DFT results

1. bare W(110) versus amorphous Si3N4 with 4.3 NH2 and 4.3 NH per nm², initial uptake of TaCl5 after the inhibitor aniline (100 Pa; a layer with a one-molecule gap in each cell wherever it stays), precursor at 10 Pa: transition-state theory on rev-vdW-DF2//r2SCAN+rVV10 (no better than guessing on published processes) (remark: this method missed its lab check on sticking probabilities; first steps on ideal surfaces, not a film's selectivity; one patch of a glass that a learned potential made; the slab has a lower form; this approach missed its lab check on selectivity; uptake on W(110) may be too high) log10 of the uptake rate ratio of W(110) to Si3N4 at 250 °C 0.0, log10 of the uptake rate ratio of W(110) to Si3N4 at 400 °C 0.0, log10 of the uptake rate ratio of W(110) to Si3N4 at 550 °C 0.4